Computed values

At the WC level, Ti4MoGa in P4/mcc, no. 124 shows a DOS within ~0.4 eV of EF of 1.275 states/eV per atom.
At the DFT-HSE06 level, Ag2SnS2Te in Cmc21, no. 36 (+1.5% [100] uniaxial strain, lateral dimensions fixed) shows an average nearest-neighbor distance of 2.518 Å, a minimum distance from S to its nearest neighbors of 2.383 Å and a d_max from S to its first coordination shell of 2.597 Å.
According to optB88-vdW, TaVS2Se2 in R3m, no. 160 (lattice fixed to that of TaMoS2Se2) has a magnetic moment per atom of 0.1 μB/atom.
At the PBEsol+DMFT level, TiZrCN in R3m (-2.4% uniaxial strain along [1-100]) shows a maximum long-time d-shell magnetic moment in the paramagnetic phase of 0.070 μ_B, a maximum instantaneous local moment of a d shell of 1.470 μ_B and a quasiparticle mass enhancement of 1.075.